DFT results

crystal & system & functional & remark & result \\
\hline
mono-F-terminated Si(111), one F per top-layer Si & etch step (*Si)3SiF + HF(g) → (*Si)2SiF2 + *SiH (HF breaking the Si-Si back bond), 1.15 nm² supercell & ωB97M-V//r2SCAN+rVV10 & not checked against measurements & binding energy of the reactant on the surface before reaction (negative if bound) -0.13 eV; reaction energy relative to the separated reactants -0.57 eV \\
hydroxylated α-cristobalite SiO2(101) with 4.9 single silanols per nm² & reaction O-MoCl4* + AlMe3 → O-MoMeCl3* + AlMe2Cl (ligand swap with a co-reactant; following O-H* + MoCl5 → O-MoCl4* + HCl; the grafted Mo is bonded to one O of the surface), 1.63 nm² supercell & rev-vdW-DF2//r2SCAN+rVV10 & not checked against measurements & pre-reaction adsorption energy, negative when bound -0.74 eV; overall reaction energy, from separated reactants to separated products -0.67 eV; reaction energy from separated reactants to adsorbed products, before desorption -0.83 eV; desorption energy E_des (gaseous product) 0.16 eV \\